Simulation summary

r2SCAN meta-GGA run on V-doped Ge (Fd-3m, 6.8×10²⁰ cm⁻³, 1.56 at.% substitutional V), periodic array of neutral dopants, at the undoped r2SCAN lattice, no spin-orbit coupling, conduction band edge taken at L (remark: not checked against measurements) finished: energy of the Γ valley above the CBM (undoped) = -0.062 eV, change in Γ-valley energy upon doping, measured from the conduction band edge = 0.019 eV, undoped-host conduction valley offset from the CBM at 0.81 along Γ→X = 0.346 eV, doping-induced change in the Δ-valley energy (k = 0.81 ΓX) relative to the conduction band edge = 0.004 eV
TASK on r²SCAN geometries run on Be-doped GaAlAs2 (P-4m2, 3.12% of Al sites substituted, 3.4×10²⁰ cm⁻³), ordered alloy, periodic array of neutral dopants, at the undoped r2SCAN lattice, no spin-orbit coupling (remark: not checked against measurements) finished: energy of the Γ valley above the CBM (undoped) = 0.161 eV, change in Γ-valley energy upon doping, measured from the conduction band edge = 0.002 eV, conduction valley energy at k = 0.94·M (from Γ) relative to the CBM in the undoped host = 0.354 eV, change in the conduction valley energy at 0.94 of the Γ→M path relative to the band edge due to doping = 0.004 eV